Q: What does r2SCAN give for Cr₂O (P3̄m1) (same cell size and shape as V₂O) (remark: without LO-TO splitting)?
A: The highest zone-center phonon is 332 cm-1.

Task: estimate the PET-OMat-S (machine-learned potential) result for V3Fe (Pm-3n) (-0.75% biaxial strain in the (001) plane) (remark: without LO-TO splitting).
Answer: highest zone-center phonon 367 cm-1

Q: What does PBEsol give for PdIrGeSi (Cmmm)?
A: The density of states within about 0.2 eV of the Fermi level is 0.374 states/eV per atom.

Task: estimate the LDA result for CaClI (C2/m) (at 2 GPa).
Answer: theoretical band gap 3.8 eV

Task: estimate the LDA result for Mn₃Sn (Pm3̄m) (remark: not the ground state).
Answer: magnetic moment 2.3 μB/atom

Q: What does HSE06+BSE give for CaMg₂S₃ (P3̄m1)?
A: The refractive index at 589 nm with excitons is 2.448.

Q: What does HSE06+BSE give for CsRb₂VO₄ (I4̄2m) (at 2.5 GPa)?
A: The binding energy of the lowest direct exciton is 2.911 eV and the energy of the lowest bright exciton is 3.056 eV.

Task: estimate the LDA result for Ti₂N₂O (Cmc2₁) (remark: doubtful).
Answer: hole mass (harmonic mean over directions) 1.894 m_e

Measurements on BaTiO3 (Amm2) find a refractive index of 2.395 (orthorhombic, at 589 nm, least principal value).
Task: estimate the HSE06+BSE result for barium titanium oxide (Amm2).
Answer: binding energy of the lowest direct exciton 0.427 eV, energy of the lowest bright exciton 3.763 eV and refractive index at 589 nm with excitons 2.417

Task: estimate the PET-MAD-S 1.6 (machine-learned potential) result for RbSc2Cl7 (Cmmm).
Answer: shear modulus (Hill average) 20.01 GPa, Young's modulus (Hill average) 51.38 GPa, Poisson's ratio (Hill average) 0.284, longitudinal speed of sound in a polycrystal 4.998 km/s, transverse speed of sound in a polycrystal 2.747 km/s and elastic Debye temperature 305.7 K

Task: estimate the PET-OMat-S (machine-learned potential) result for W₅Ru (Cmmm).
Answer: volume 16 Å³/atom

Task: estimate the HSE06 result for Cd2AlNO2 (Cmc21).
Answer: theoretical band gap 2.0 eV